According to r2SCAN+rVV10, PdGa2Se4 (space group I-42d) has an energy of formation of -0.45 eV/atom.

At the DFT-r2SCAN level, Al5LaRh2 (space group Immm, No. 71) shows an energy of formation of -0.83 eV/atom.

At the r2SCAN+rVV10 level, zinc-blende HgSe (space group F-43m) shows an energy of formation of -0.23 eV/atom. Experiment gives HgSe (F-43m) a formation enthalpy of -60 kJ/mol (α, 298.15 K, third-law evaluation, gas flow vapour pressure).

At the DFT-r2SCAN level, MgAg2 (space group Cmcm) (no spin) shows an energy of formation of -0.15 eV/atom.

According to r2SCAN+rVV10, CuAuO(SeO3) (space group P-1) has an energy of formation of -0.57 eV/atom.

According to r2SCAN+U+rVV10, F7LaV (space group P21/c, No. 14) has an energy of formation of -3.67 eV/atom.

According to DFT-r2SCAN, Ag2GeHfO5 (space group P-1, No. 2) has an energy of formation of -1.80 eV/atom.

According to r2SCAN+rVV10, MgO5SbSc (space group P-1, No. 2) has an energy of formation of -2.73 eV/atom.

At the DFT-r2SCAN level, CrSnS3 (space group R3c) shows an energy of formation of -0.65 eV/atom.

According to r2SCAN+rVV10, La2BiS5 (space group P-1) has an energy of formation of -1.70 eV/atom.

At the DFT-r2SCAN level, InMoN2 (space group C2/m, No. 12) (nonmagnetic calculation) shows an energy of formation of -0.31 eV/atom.

According to r2SCAN+rVV10, IrP2O5 (space group C2) has an energy of formation of -1.79 eV/atom.

According to DFT-r2SCAN, V3In2Sn5 (space group P4/mbm) has an energy of formation of -0.05 eV/atom.

At the DFT-r2SCAN level, Ti7Ru4Os5Sb4 (space group R3m) shows an energy of formation of -0.62 eV/atom.

At the DFT-r2SCAN level, AgMoO5Sc (space group P63/mmc, No. 194) shows an energy of formation of -2.28 eV/atom.

According to r2SCAN+rVV10, CuInN4SiSn (space group P21/c, No. 14) has an energy of formation of -0.39 eV/atom.

According to DFT-r2SCAN, MgBeH4 (space group Pnma) has an energy of formation of -0.18 eV/atom.

According to DFT-r2SCAN, C8Sb2Zr9 (space group R-3m, No. 166) has an energy of formation of -0.93 eV/atom.

At the DFT-r2SCAN level, O10Rh3V2 (space group P21/c, No. 14) shows an energy of formation of -1.64 eV/atom.

At the r2SCAN+rVV10 level, In2SnTe (space group I-42d, No. 122) shows an energy of formation of -0.20 eV/atom.

At the DFT-r2SCAN level, O6PbW2 (space group C2/c, No. 15) (nonmagnetic calculation) shows an energy of formation of -2.01 eV/atom.

According to DFT-r2SCAN, B2Mg3N4 (space group Pmm2, No. 25) has an energy of formation of -0.94 eV/atom.

At the DFT-r2SCAN level, GeInO (space group P21/m, No. 11) shows an energy of formation of -0.98 eV/atom.

According to r2SCAN+rVV10, Pb5O4 (space group P4/nmm) has an energy of formation of -1.11 eV/atom.